Formula & System & Method & Remark & Result \\
\hline
fluorine-on-oxygen substitutional defect in amorphous indium-gallium-zinc oxide (In:Ga:Zn molar ratio of 3:1:1) & O site originally coordinated by two Zn (1.91, 1.94 Å) and one In (2.10 Å), Fermi level at the CBM, referenced to ½F2 and ½O2 & HISS & a learned potential made the glass; not checked against measurements; one site in one model; may include the glass's own relaxation & energy of formation for charge state +1 -0.93 eV \\
SiH3 adsorbed on Ni/Si-terminated NiSi(111) precovered with 0.6 iPr-dad per nm² & 1.54 nm² cell, iPr-dad: 1,4-diisopropyl-1,4-diazabutadiene & r2SCAN+rVV10//rev-vdW-DF2 & the same calculation in rev-vdW-DF2 missed its lab check on clean surfaces & formation energy with SiH4(g) and H2(g) as reference states -1.00 eV \\
SiFCH3 on the (111) surface of iridium & - & RPBE//rev-vdW-DF2 & the same calculation in rev-vdW-DF2 missed its lab check & reaction energy of formation from gaseous CH4, SiH4, HF and H2 -2.08 eV \\
V_O defect in amorphous In-Ga-Zn oxide, In/Ga/Zn = 2/1/1 & averaged across sites, EF at the CBM, relative to half the O2 energy & HSE06 (relaxed in HSE06) & a learned potential made the glass; not checked against measurements; some of its traps are shallow in r2SCAN, and may ionise in a larger cell & energy of formation for charge state 0 3.44 eV \\
Ga on As's site near the interface of pseudomorphic Al0.25Ga0.75As on GaAs(001) & 4.9 Å into the Al0.25Ga0.75As from interface 1, at a site bonded to 1 Al + 3 Ga, Fermi level at the VBM of GaAs, against α-Ga and grey As & r²SCAN & one site in one model; not converged with the cell's size; not checked against measurements & formation energy for a defect charge of +2 3.07 eV \\
Cl_O in amorphous In-Ga oxide (In:Ga = 1:5) & former O site (4 × Ga, originally 1.89, 1.93, 2.06, 2.28 Å), EF at CB edge, vs. 1/2 Cl2 and 1/2 O2 & HSE06 (relaxed in HSE06) & a learned potential made the glass; not checked against measurements; one site in one model; includes a lasting rearrangement of the glass & energy of formation for charge state -1 3.27 eV \\
CH2C(O)O on the (111) surface of platinum & - & r2SCAN+rVV10//rev-vdW-DF2 & the same calculation in rev-vdW-DF2 missed its lab check & reaction energy to form it from the gases CH4, H2O and H2 3.05 eV \\
fluorine-on-oxygen substitutional defect in amorphous indium-gallium-zinc oxide (In:Ga:Zn molar ratio of 4:1:1) & fourfold-coordinated O site, originally 2.00 Å from Ga, 2.07 Å from Zn, 2.27 and 2.30 Å from two In, Fermi level at the bottom of the conduction band, ½F2 and ½O2 as references & HISS & a learned potential made the glass; not checked against measurements; one site in one model & energy of formation for charge state +1 -1.42 eV \\
nitrogen substituting for oxygen in amorphous InGaZnO4 with a low density of 4.75 g/cm³ & O site originally coordinated by two Ga (1.86, 1.89 Å) and one In (2.23 Å), Fermi level at the CBM, referenced to ½N2 and ½O2 & HSE06 (relaxed in HSE06) & a learned potential made the glass; not checked against measurements, and a related check on crystals missed; one site in one model; includes a lasting rearrangement of the glass & energy of formation for charge state +1 5.38 eV \\
F interstitial in an amorphous Ga-Zn mixed oxide (Ga:Zn = 1:1 by moles of metal) & fluoride site in the -1 state, cation–F distances 1.96 Å (Zn), 1.98 Å (Ga), 2.22 Å (Zn), EF at the CB edge, vs. ½F2 & DD-PBE0 & a learned potential made the glass; not checked against measurements; one site in one model & energy of formation for charge state -1 -3.81 eV \\
cyclo[CCH2CH2CHCHCHCH2CH] adsorbed on the Al-terminated (001) surface of θ-CuAl2 & - & optB88-vdW//rev-vdW-DF2 & the same calculation in rev-vdW-DF2 missed its lab check & formation energy with CH4(g) and H2(g) as reference states 7.33 eV \\
CH3C(C)CHC(C)CH3 on the (0001) surface of ruthenium & - & RPBE//rev-vdW-DF2 & the same calculation in rev-vdW-DF2 missed its lab check & formation energy with CH4(g) and H2(g) as reference states 7.14 eV \\
Al(CH3)2 adsorbed on Al/Ni-terminated NiAl(110) precovered with 2.4 (Cp) per nm² & 1.64 nm² cell & rev-vdW-DF2 & this method missed its lab check on clean surfaces; the search may have missed a lower arrangement of the layer & energy of formation from Al(s), CH4(g) and H2(g) 0.25 eV \\
self-trapped holes (a peroxide at charge +2) in amorphous In-Ga oxide (In:Ga = 1:2) & on atoms within a few Å of an O site at the top of the valence band, originally bonded to Ga at 1.84 Å, Ga at 1.88 Å, Ga at 1.96 Å, Fermi level at the conduction band minimum, against the perfect film & r²SCAN & a learned potential made the glass; not checked against measurements, and a related check on crystals missed; one site in one model & energy of formation for charge state +2 3.61 eV \\
CH3CH(C)NC(CH3)N on the (0001) surface of cobalt & - & RPBE//rev-vdW-DF2 & the same calculation in rev-vdW-DF2 missed its lab check & reaction energy to form it from the gases CH4, NH3 and H2 7.31 eV \\
O-vacancy defect near the interface of an amorphous HfO2 film on amorphous InGaZn4O7 & 3.7 Å from interface 1 in a-HfO2, coordinated by 3 Hf, EF at the a-InGaZn4O7 VBM, chemical potential referenced to O2 molecules & HSE06 & one site in one model; the defect moves or rebonds away from this site; not converged with the cell's size; a lower structure may be missing; not checked against measurements & formation energy for a defect charge of +2 -3.35 eV \\
an O vacancy near the interface of amorphous Al2O3 on amorphous InGaZn4O7 & 0.2 Å into the amorphous Al2O3 from interface 1, at a site bonded to 1 Al + 1 Ga + 2 Zn, Fermi level at the VBM of amorphous InGaZn4O7, against O2 molecules & HSE06 & one site in one model; a nearby site is lower; a lower state of another sort isn't counted; not converged with the cell's size; a lower structure may be missing; not checked against measurements & formation energy for a defect charge of +2 -0.41 eV \\
Al(C2H5)Cl adspecies on the Al termination of RuAl(100) & - & RPBE//rev-vdW-DF2 & the same calculation in rev-vdW-DF2 missed its lab check & formation energy taking Al(s), CH4(g), HCl(g) and H2(g) as the reference states 0.22 eV \\
F on O's site in amorphous In-Zn oxide (In:Zn = 1:1) & at an O site originally bonded to Zn at 1.95 Å, In at 2.07 Å, Zn at 2.08 Å, In at 2.14 Å, Fermi level at the conduction band minimum, against ½F2 and ½O2 & r²SCAN & a learned potential made the glass; not checked against measurements; one site in one model & energy of formation for charge state +1 -1.35 eV \\
Hf(HCl)NCl2 adsorbed on Hf/N-terminated HfN(100) & - & RPBE//rev-vdW-DF2 & the same calculation in rev-vdW-DF2 missed its lab check & formation energy taking Hf(s), HCl(g), NH3(g) and H2(g) as the reference states -4.25 eV \\
AlClF adspecies on the Al termination of Al3Ti(110) & - & r2SCAN+rVV10//rev-vdW-DF2 & the same calculation in rev-vdW-DF2 missed its lab check & formation energy taking Al(s), HCl(g), HF(g) and H2(g) as the reference states -3.86 eV \\
O vacancy in the vicinity of the a-InGaZnO4/a-SiO2 interface (model no. 2) & mixed In/Si coordination (2 In, 1 Si), 0.5 Å inside a-InGaZnO4 from interface 2, EF at the top of the a-InGaZnO4 valence band, μ set by molecular O2 & r²SCAN & one site in one model; not checked against measurements & formation energy for a defect charge of +1 3.99 eV; formation energy for a defect charge of 0 5.10 eV \\
Mo(OH)Cl4 on the (110) surface of molybdenum & - & rev-vdW-DF2 & this method missed its lab check; some starts fell apart, so it may be short-lived & formation energy taking Mo(s), HCl(g), H2O(g) and H2(g) as the reference states -6.59 eV \\
CNHC adsorbed on Ni(111) & - & r2SCAN+rVV10//rev-vdW-DF2 & the same calculation in rev-vdW-DF2 missed its lab check & reaction energy to form it from the gases CH4, NH3 and H2 4.72 eV \\
atomic Ti adsorbed on N/Ti-terminated TiN(100) & - & rev-vdW-DF2 & this method missed its lab check & E_f vs. bulk Ti 2.10 eV \\
oxygen interstitial defect in amorphous In-Ga-Zn oxide of metal composition In:Ga:Zn = 1:3:2 & at a site where it rests at charge 0 as a peroxide ion, with O bonded to Zn at 1.98 Å, Zn at 2.07 Å, and O bonded to Ga at 1.85 Å, Ga at 2.13 Å, Fermi level at the conduction band minimum, against ½O2 & HSE06 & a learned potential made the glass; not checked against measurements, and a related check on crystals missed; one site in one model & energy of formation for charge state 0 0.99 eV \\
adsorbed CH3N(CH2)CHC(CH2)O on the Ni-terminated (100) surface of δ-Ni2Si (axis convention b < a < c) & - & optB88-vdW//rev-vdW-DF2 & the same calculation in rev-vdW-DF2 missed its lab check & reaction energy of formation from gaseous CH4, H2O, NH3 and H2 4.77 eV \\
F interstitial in an amorphous Ga-Zn mixed oxide (Ga:Zn = 2:1 by moles of metal) & fluoride site at q = -1, bond lengths F–Ga 1.99 Å, F–Zn 2.07 and 2.40 Å, Fermi level at the CBM, relative to ½F2 & HSE06 (relaxed in HSE06) & a learned potential made the glass; not checked against measurements; one site in one model & energy of formation for charge state -1 -3.59 eV \\
H_i near the interfaces of the HfO2/SiO2/Si(110) stack & 1.7 Å into the amorphous SiO2 from interface 4, the lower (110) face of Si against SiO2, bonded to 1 O at charge +1, bonded to 2 Hf at charge -1, Fermi level at the VBM of Si, against H2 molecules & HISS & one site in one model; not checked against measurements & formation energy for a defect charge of +1 0.24 eV \\
Cl-precovered Rh(111) (4.0 Cl per nm²) with adsorbed BH2 & 1.01 nm² surface supercell & optB88-vdW//rev-vdW-DF2 & the same calculation in rev-vdW-DF2 missed its lab check on clean surfaces & formation energy with BH3(g) and H2(g) as reference states -1.89 eV; weakening of adsorption relative to the clean surface (positive if weaker) 0.22 eV \\
Si-terminated IrSi(011) slab (axes b < a < c) carrying adsorbed Ir(CH2CHCH)(CO)3 & - & optB88-vdW//rev-vdW-DF2 & the same calculation in rev-vdW-DF2 missed its lab check; some starts fell apart, so it may be short-lived & formation energy taking Ir(s), CH4(g), H2O(g) and H2(g) as the reference states 7.27 eV \\
an O vacancy holding two H in amorphous Ga-Zn oxide (Ga:Zn = 1:5) & mean over sites, Fermi level at the conduction band minimum, against ½O2 and ½H2 & HISS & a learned potential made the glass; not checked against measurements & energy of formation for charge state +2 4.22 eV; energy of formation for charge state 0 3.55 eV \\